DFT results

According to r2SCAN, BaTl2 [P63/mmc] has a bulk modulus K of 31 GPa.
According to a learned potential, on a structure that the potential relaxed and DFT didn't, Nb<sub>3</sub>P<sub>7</sub> [Cm] has a MLIP-relaxed volume (no DFT relaxation) of 15.70 Å^3/atom, a MLIP formation energy (MLIP-relaxed structure, no DFT relaxation) of -0.694 eV per atom and an energy relative to competing phases from a machine-learning potential, on a geometry optimized with the potential but not with DFT of 12 meV/atom.
At the r2SCAN level, CsSr<sub>2</sub>ReO<sub>6</sub> [C2/m] shows a calculated minimum direct band gap of 2.30 eV.
According to r²SCAN linear response, Co2O(PO4) [C2/c] (transition: Néel) has a paramagnetic Curie temperature θ<sub>p</sub> from linear-response theory of -226 K, an energy width of the spin-wave dispersion from a linear-response (LR) calculation of 169 meV and a magnon velocity v<sub>m</sub> calculated by the linear-response method of 33.3 km/s.